Σ55 (756)[11-2] symmetric tilt grain boundary in fcc Al / DFT (r2SCAN) / shortest Al-Al distance 2.63 Å